First-principles data

At the r2SCAN+rVV10 level, the band of the O-H stretch of weakly hydrogen-bonded OH bonded to Si (the higher in wavenumber of 2 such; 2 modes per cell) at the reacting site before the step Zr-O-H* + HfCl4 → Zr-O-HfCl3* + HCl (earlier: ZrCl4 binds at O-H and loses Cl as HCl, then H2O replaces the grafted group's Cl with OH, releasing HCl (three times)) on α-cristobalite SiO2(101) with 4.9 single silanols per nm² (1.6 nm² cell) (remark: not checked against measurements) shows an infrared intensity (per cell, field normal to the surface) of 17 km/mol.
At the rev-vdW-DF2 level, the band of the bend of GeH bonded to three Si (mixed with the bend of SiH bonded to four Si; 2 modes per cell) at the reacting site before the step H* + H* → H2(g) (at an adatom and the nearest rest atom (Si-H and Ge-H)) on otherwise clean Si(111)-2×2 with adatoms (computational cell 1.5 nm² in area) (remark: not checked against measurements) shows an infrared intensity (per cell, field normal to the surface) of 0.0 km/mol.
At the r2SCAN+rVV10 level, the band of the torsion of OH bonded to Si (mixed with the motion of the slab's own bonds; 3 modes per cell) at the reacting site before the step O-H* + HfCl4 → O-HfCl3* + HCl on (0001) face of 4H-SiC with each surface silicon capped by a single OH group (computational cell 1.0 nm² in area) (remark: not checked against measurements; an idealized termination; less sure, as it couples to atoms that were held) shows an infrared intensity (per cell, field normal to the surface) of 0.1 km/mol.
At the rev-vdW-DF2 level, the band of the N-H stretch of NH bonded to Hf and Si (one mode per cell) at the reacting site after the step N-H* + Hf(NMe2)4 → N-Hf(NMe2)3* + HNMe2 on amorphous Si3N4 with 4.3 NH2/nm² and 4.3 NH/nm² (computational cell 1.2 nm² in area) (remark: not checked against measurements; one small patch, and a learned potential made the glass; the product may have lower forms) shows an infrared intensity (per cell, field normal to the surface) of 0.5 km/mol.
At the PBEsol level, the band of the Sn-O stretch of OH bonded to Sn (one mode per cell) at the reacting site after the step O-SnMe3* + H2O → O-SnMe2(OH)* + CH4 (earlier: SnMe4 binds at O-H and loses Me as CH4) on amorphous InGaZnO4 with a surface OH density of 6.9 nm⁻² (computational cell 1.2 nm² in area) (remark: not checked against measurements; one small patch, and a learned potential made the glass; another conformer than in r2SCAN+rVV10; the product may have lower forms) shows an infrared intensity (per cell, field normal to the surface) of 0.1 km/mol.
According to rev-vdW-DF2, the band of the symmetric Mo-F stretch of F bonded to Mo (one mode per cell) at the reacting site before the step O-H* + (O)2MoF4* → (O)3MoF3* + HF (earlier: MoF6 binds at O-H and loses F as HF, then the grafted group loses F as HF to another O-H) on hydroxylated α-Al2O3(0001), with 15.3 bridging OH per nm² (1.4 nm² cell) (remark: not checked against measurements; less sure, as it couples to atoms that were held) has an infrared intensity (per cell, field normal to the surface) of 45 km/mol.
According to r2SCAN+rVV10, the band of the symmetric N-H stretch of NH2 bonded to two Ru (one mode per cell) at the reacting site before the step NH2* → NH* + H* (earlier: NH2 is adsorbed alone) on clean Ru(0001) (computational cell 1.0 nm² in area) (remark: not checked against measurements) has an infrared intensity (per cell, field normal to the surface) of 1.8 km/mol.
According to r2SCAN+rVV10, the band of the O-H stretch of hydrogen-bonded OH bonded to two Hf (one mode per cell) at the reacting site after the step O-H* + SiH3(NSi2H6) → O-SiH3* + disilazane on HfO2(-111) (monoclinic, hydroxylated, terminal OH 2.3/nm², bridging OH 2.3/nm²) (computational cell 1.3 nm² in area) (remark: not checked against measurements; the product may have lower forms) has an infrared intensity (per cell, field normal to the surface) of 28 km/mol.